RbBiF6 (space group R-3) | r²SCAN+rVV10, averaged at 300 K | average effective mass of holes: 11.84 mₑ
CaPb$_2$I$_6$ (space group R$\bar{3}$m) | rev-vdW-DF2 | atomic volume: 42 Å^3/atom
ZnIn2Te2O10 (space group P42/mnm) | HSE06+D3 | enthalpy of formation: -1.3 eV/atom
(103)-oriented tetragonal Pt₂DySi₂ surface (space group I4/mmm, #139) | RPBE | RPBE E$_{ad}$(CH$_3$): 0.42 eV | adsorption energy of atomic carbon at the GGA-RPBE level: 2.53 eV | ΔE_C* − ΔE_CH$_3$* from RPBE: 2.11 eV
WS$_2$ with Nb impurities at 10^20 cm⁻³, grown at 900 °C under conditions corresponding to 0.8 on a scale from anion-poor (0) to anion-rich (1) | VASP (PBEsol with hybrid band edges) | log10 of the hole concentration in cm⁻³: 18.94 | acceptor level E$_A$: 0.186 eV | supersaturation Δμ: -0.348 eV
TiGe$_3$O$_8$ (space group P$\bar{4}$m2) | r²SCAN+rVV10 | ρ$_{calc}$: 4.50 g/cc | energy relative to competing phases: 269 meV per atom | atomisation energy per atom: 5.33 eV/atom
MgMo$_2$S$_7$ (space group P$\bar{4}$2$_1$m), (001) surface | r²SCAN+rVV10 | surface energy per unit area: 0.1 J/m2
ordered GeTe$_{0.5}$Se$_{0.5}$S (space group P1) | r²SCAN+rVV10 | ρ$_{calc}$: 4.21 g/cc | energy relative to competing phases: 21 meV per atom | atomisation energy per atom: 3.51 eV/atom